According to PBE0-D3(BJ)//ωB97X-D3(BJ), dissociative electron attachment to gas-phase AlH2(OH) producing AlH2⁻ and OH (remark: not checked against measurements) has a thermochemical threshold energy at 0 K of 4.30 eV.
According to HSE06 ΔSCF on r2SCAN geometries, amorphous In-Ga-Zn oxide (In:Ga:Zn = 2:2:1) (defect-free, quenched sample 8) (remark: such values missed their lab check; a learned potential made the glass) has a change in the mean binding-energy difference O 1s less In 3d (relative to crystalline In2O3) of 0.10 eV, a change in the mean binding-energy difference O 1s less Ga 2p (relative to crystalline β-Ga2O3) of -0.31 eV and a change in the mean binding-energy difference O 1s less Zn 2p (relative to crystalline ZnO) of -0.20 eV.
According to HSE06 on r2SCAN geometries, an O atom (bonded to 1 In and 3 Zn; 3.29 Å from the defect) at interstitial H (charge +1; as a hydroxyl; nearest metals In at 2.5 Å, In at 2.6 Å, Zn at 2.7 Å, In at 2.8 Å and Zn at 2.8 Å) in In-Ga-Zn oxide (amorphous, 1:1:2 metal atomic ratio) (remark: such values missed their lab check; a learned potential made the glass) has a quadrupole coupling C_Q of ¹⁷O of 4.28 MHz.
According to harmonic transition-state theory on r2SCAN+rVV10//rev-vdW-DF2, the reaction SiH3N(CH3)2* → SiH2N(CH3)2* + H* on Ni-terminated δ-Ni2Si(100) (axes b < a < c) precovered with 1.3 iPr-amd per nm² (1.57 nm² cell, iPr-amd: N,N'-diisopropylacetamidinate) (remark: the same calculation in rev-vdW-DF2 missed its lab check on clean surfaces' barriers; the layer rearranges into a higher form than its reference, and a lower one may exist; may be too fast, as any rise to the separated fragments isn't counted) has a log10 of the reaction probability per collision from the gas (300 °C, if the layer doesn't block it) of 0.0.
According to RPBE//r2SCAN+rVV10, the reaction 1/2 F2(g) → F(surface) on initially bare Al(100), after adsorbing 12.6 F per nm² (1.27 nm² cell) (remark: r2SCAN+rVV10 missed its lab check; a rebuilt layer, which a real surface needn't reach) has a mean reaction energy (from zero up to this coverage) of -4.22 eV and a mean reaction energy (from 9.4 per nm² up to this coverage) of -4.24 eV.
At the transition-state theory on CCSD(T)//PBE0-D3(BJ) level, the gas-phase reaction GaMe2(NHEt) → GaHMe2 + HN=CHMe (remark: not checked against measurements) shows a log10 of the high-pressure rate constant in s⁻¹ (200 °C) of -4.3, a log10 of the high-pressure rate constant in s⁻¹ (300 °C) of -1.3 and a log10 of the high-pressure rate constant in s⁻¹ (400 °C) of 0.9.
According to GGA-PBEsol, cation-codoped polar orthorhombic ZrO2 containing Lu (6.25% of cation sites) and Ta (6.25% of cation sites) (mechanically free, single Zr28Lu2Ta2O64 SQS, monodomain, long axis as 1, polarization as 3, sign of P taken from the fluorite reference) (remark: not checked against measurements) has a piezoelectric constant e33 of -1.52 C/m², a piezoelectric constant e31 of -1.63 C/m², a piezoelectric constant e32 of -1.72 C/m², a piezoelectric constant e15 of -0.25 C/m² and a piezoelectric constant e24 of 0.79 C/m².
At the transition-state theory on rev-vdW-DF2//r2SCAN+rVV10 level, MoO2Cl2 adsorbed on a full inhibitor layer of acetic acid (bound by AcOH → C2H3O* + O* + ½ H2; 3.9 per nm²), less one molecule per cell, on Mo(110) (clean surface) (simulation cell cross-section 1.54 nm²) (remark: not checked against measurements; with estimated vibrations) shows a Arrhenius activation energy of molecular desorption (400 °C) of 2.14 eV, a log10 of the rate constant of molecular desorption in s⁻¹ (250 °C) of -2.5, a log10 of the rate constant of molecular desorption in s⁻¹ (400 °C) of 2.2 and a log10 of the rate constant of molecular desorption in s⁻¹ (550 °C) of 5.1.